Calculated properties

[DFT-PBE] GaAl3As4 (space group P-4m2, No. 115), Ni_{Ga} defect, site fraction 1/4: lattice constant a = 4.048 Å, lattice constant c = 11.43 Å, mean distance from the doped site to its 4 nearest neighbours = 2.353 Å, change in volume per atom = -1.173 %